Computed values

Within r2SCAN+U, triclinic Ni9O14 (P-1) is found to have a magnetic moment of 0.00 μB per atom.
Within r2SCAN meta-GGA, rhombohedral LiGeS (R-3m) is found to have a magnetic moment of 0.00 μB per atom.
Within r2SCAN+rVV10, CsTi9Sb6Te6 (P-31m) (remark: the magnetic order is undecided) is found to have a magnetic moment of 0.09 μB per atom.
Within r2SCAN+rVV10, rhombohedral K4AgBiTe (R3m) is found to have a magnetic moment of 0.00 μB per atom.
Within r2SCAN meta-GGA, K3HgInS4 (P212121) is found to have a magnetic moment of 0.00 μB per atom.
Within r2SCAN+rVV10, tetragonal TlBO2 (thallium metaborate) (P41) is found to have a magnetic moment of 0.00 μB per atom.
Within r2SCAN meta-GGA, triclinic Lu3Mg2GaGe2O12 (P1) is found to have a magnetic moment of 0.00 μB per atom.
trigonal CaMgCdAs2 (P3m1) was studied in r2SCAN meta-GGA, where its magnetic moment equals 0.00 μB per atom.